Computed values

[PET-MAD-S 1.6 (machine-learned potential)] TiTaNbN3 (space group Imm2, orthorhombic) (remark: without LO-TO splitting): highest Γ-point phonon frequency = 577 cm-1
[DFT-PBE] Ru3CoAl6 (space group P3m1, trigonal), +1% strain along the [1-100] axis, no transverse cell relaxation: density of states N(E) averaged over approximately EF ± 0.2 eV = 0.516 states/eV per atom
[SevenNet-0 (machine-learned potential)] Zr3NbO8 (space group R-3m, rhombohedral): elastic stiffness constant C44 = 120.5 GPa, ν (Hill average) = 0.322, vL (polycrystal) = 7.401 km/s, polycrystalline transverse sound velocity = 3.791 km/s, θD^el = 565.1 K
[PW91] RuIr (space group P4/mmm, tetragonal), +2.25% equibiaxial strain in (001): density of states N(E) averaged over approximately EF ± 0.2 eV = 1.015 states/eV per atom, mean Fermi speed = 6.394 10⁵ m/s, strain energy per atom = 24.73 meV per atom, mean in-plane stress σ∥ (positive = tensile) = 12.16 GPa
[HSE06@PBE] GaB5N3P3 (space group P-6m2, hexagonal): calculated smallest direct gap = 0.983 eV
[PBE+D3(BJ)] wurtzite AlN (space group P63mc): Hill-averaged shear modulus GH = 122.3 GPa, isotropic Young's modulus in the Voigt–Reuss–Hill (VRH) scheme = 305.2 GPa, elastic stiffness constant C11 = 385.0 GPa, elastic stiffness constant C12 = 136.6 GPa, elastic stiffness constant C13 = 104.3 GPa [expt.: shear modulus = 130.8 GPa, Young's modulus = 350 GPa (hexagonal, ceramic), C11 = 410 GPa, C12 = 149 GPa (wurtzite, 298 K), C13 = 99 GPa]
[r2SCAN+rVV10] RuNiSi2 (space group Pmn21, orthorhombic) (remark: doubtful: it includes the strain energy of another functional's geometry): E_form = -0.6 eV/atom
[DFT-PBEsol] Bi2FeAlO6 (space group C2/m, monoclinic): density of states N(E) averaged over approximately EF ± 0.2 eV = 0.292 states/eV per atom, spin polarisation near the Fermi level = -60.40 %
[DFT-PBEsol] Ba3ZrTi2O9 (space group P4mm, tetragonal): lattice constant a = 4.052 Å, c = 12.14 Å, mass density = 6.188 g/cm3, mean nearest-neighbour (NN) spacing = 2.143 Å, distance from oxygen to the closest atom in its first coordination shell = 1.862 Å, distance from oxygen to the furthest atom in its first coordination sphere = 2.069 Å
[r2SCAN+SOC] half-Heusler VRuSb: Hill-averaged shear modulus GH = 53.77 GPa, isotropic Young's modulus in the Voigt–Reuss–Hill (VRH) scheme = 146.4 GPa, elastic stiffness constant C11 = 255.4 GPa, elastic stiffness constant C12 = 135.8 GPa, elastic stiffness constant C44 = 50.09 GPa, ν (Hill average) = 0.361
[rSCAN] CoNiCu2 (space group P3m1, trigonal): net spin moment = 0.6 μB/atom
[PET-OMAD-S (machine-learned potential)] zinc-blende beryllium telluride: Hill-averaged shear modulus GH = 38.35 GPa, isotropic Young's modulus in the Voigt–Reuss–Hill (VRH) scheme = 94.35 GPa, energy difference ΔE with respect to the wurtzite phase = -4.95 meV per atom
[PBE+D3(BJ)] NbWSSe3 (space group P3m1, trigonal), +2% equibiaxial strain in (0001): average volume per atom = 20 Å^3/atom
[WC] MnFe2Ni9 (space group P4/mmm, tetragonal), -0.5% equibiaxial strain in (001): net spin moment = 1.2 μB/atom
[revPBE] LuSc3O6 (space group R3, rhombohedral) (remark: doubtful): directionally averaged hole effective mass (harmonic mean) = 2.232 m₀
[revPBE] rhombohedral BiFeO3 (space group R3c) (remark: not the ground state; doubtful): total energy with respect to the Pnma structure = -1.40 meV per atom
[PET-OMat-S (machine-learned potential)] Ba2Zr2V3O12 (space group R-3, rhombohedral) (remark: without LO-TO splitting): highest Γ-point phonon frequency = 701 cm-1
[DFT-HSE06] Al5B2As7 (space group R3m): calculated smallest direct gap = 1.167 eV
[DFT-PBEsol] β-cobalt, spin-unpolarized: lattice constant a = 3.404 Å, mass density = 9.925 g/cm3, mean nearest-neighbour (NN) spacing = 2.407 Å [expt.: Co (fcc, Fm-3m): a = 3.544 Å (high-temperature phase), density = 8.8 g/cm³ (298 K)]
[DFT-PBE] TiVO4 (space group Cmmm, orthorhombic), uniaxial strain ε = -3% along [001]: lattice constant a = 6.579 Å, b = 6.639 Å, c = 2.816 Å, mass density = 4.396 g/cm3, mean nearest-neighbour (NN) spacing = 1.915 Å, distance from oxygen to the closest atom in its first coordination shell = 1.905 Å
[rigid-ion Morse (force field)] Zr3GeO8 (space group Pmmm, orthorhombic): lowest optical phonon frequency at Γ (imaginary shown as negative) = -28.31 cm-1
[DFT-PBE] WRu (space group P-6m2, hexagonal): density of states N(E) averaged over approximately EF ± 0.2 eV = 0.792 states/eV per atom, mean Fermi speed = 5.155 10⁵ m/s
[PET-OMat-S (machine-learned potential)] CrFe3O6 (space group R3, rhombohedral), -1% equibiaxial strain in (0001): average volume per atom = 10 Å^3/atom
[DFT-PBE] TmLa (space group P-6m2, hexagonal), shear strain of +1.12% between the [1-100] and [11-20] directions: density of states N(E) averaged over approximately EF ± 0.2 eV = 4.578 states/eV per atom, mean Fermi speed = 0.886 10⁵ m/s, spin polarisation near the Fermi level = -70.06 %, largest on-site spin moment = 1.255 μ_B, strain energy per atom = 0.207 meV per atom, shear stress = 0.129 GPa